Simulation summary

Q: What does r2SCAN+rVV10//PBE0-D3(BJ) give for the gas-phase reaction NbBr3 → NbBr2 + Br (remark: not checked against measurements)?
A: The ΔrH(298 K) is 367.3 kJ/mol.

Q: What does PBE0-D3(BJ) give for the gas-phase reaction Sb(OMe)3 → SbH(OMe)2 + HCHO (remark: not checked against measurements)?
A: The ΔH_rxn at 298 K is 145.3 kJ/mol and the reaction entropy at 298 K and 1 bar is 147 J/(mol K).

Q: What does PBE0-D3(BJ) give for the gas-phase reaction B(iBu)3 → BH(iBu)2 + Me2C=CH2 (remark: not checked against measurements)?
A: The ΔH_rxn at 298 K is 123.0 kJ/mol and the reaction entropy at 298 K and 1 bar is 194 J/(mol K).

Task: estimate the ωB97M(2)//PBE0-D3(BJ) result for the gas-phase reaction Mo(OMe)6 → MoH(OMe)5 + HCHO (remark: not checked against measurements).
Answer: ΔH_rxn at 298 K 171.1 kJ/mol